[SevenNet-0 (machine-learned potential)] Pt5AgSe in P4/mmm: GH = 31.94 GPa, modulus of elasticity (Hill average) = 90.50 GPa, stiffness matrix element C11 = 235.0 GPa, stiffness matrix element C12 = 202.4 GPa, stiffness matrix element C13 = 158.5 GPa, stiffness matrix element C33 = 180.7 GPa
[PBEsol] Ca2MnSbO6 in C2/m, no. 12 (remark: not the ground state): GH = 65.18 GPa, modulus of elasticity (Hill average) = 170.0 GPa, largest single-site spin moment (m_max) = 3.270 μB, Poisson's ratio from the Hill-averaged bulk and shear moduli = 0.304, polycrystalline longitudinal sound velocity = 6.809 km/s, speed of sound (shear waves, polycrystal) = 3.613 km/s
[MACE-MPA-0+D3(BJ) (machine-learned potential)] HgInTeI in P3m1, no. 156: GH = 9.26 GPa, modulus of elasticity (Hill average) = 23.57 GPa, stiffness matrix element C11 = 39.61 GPa, stiffness matrix element C12 = 13.90 GPa, stiffness matrix element C13 = 9.39 GPa, stiffness matrix element C33 = 20.85 GPa
[MACE-MPA-0 (machine-learned potential)] SrMgSSe in R3m, no. 160: GH = 28.28 GPa, modulus of elasticity (Hill average) = 71.98 GPa, stiffness matrix element C11 = 87.44 GPa, stiffness matrix element C12 = 39.93 GPa, stiffness matrix element C13 = 31.11 GPa, stiffness matrix element C33 = 95.56 GPa
[PET-OMat-S (machine-learned potential)] CsCl-type VRu: GH = 68.56 GPa, modulus of elasticity (Hill average) = 186.8 GPa, stiffness matrix element C11 = 285.0 GPa, stiffness matrix element C12 = 197.5 GPa, stiffness matrix element C44 = 92.66 GPa, Poisson's ratio from the Hill-averaged bulk and shear moduli = 0.363
[PET-OMat-S (machine-learned potential)] PdLi6 in R-3m: GH = 6.47 GPa, modulus of elasticity (Hill average) = 17.77 GPa, stiffness matrix element C11 = 42.66 GPa, stiffness matrix element C12 = 16.78 GPa, stiffness matrix element C13 = 11.82 GPa, stiffness matrix element C33 = 42.77 GPa
[MACE-MPA-0 (machine-learned potential)] Ti-Mo-Rh compound Ti5MoRh4 in P4/mmm, no. 123: GH = 42.03 GPa, modulus of elasticity (Hill average) = 116.4 GPa, stiffness matrix element C11 = 209.2 GPa, stiffness matrix element C12 = 161.2 GPa, stiffness matrix element C13 = 135.2 GPa, stiffness matrix element C33 = 232.6 GPa
[MACE-MPA-0 (machine-learned potential)] La3YIn4 in P4/mmm: GH = 15.81 GPa, modulus of elasticity (Hill average) = 42.84 GPa, stiffness matrix element C11 = 56.14 GPa, stiffness matrix element C12 = 42.59 GPa, stiffness matrix element C13 = 47.04 GPa, stiffness matrix element C33 = 57.70 GPa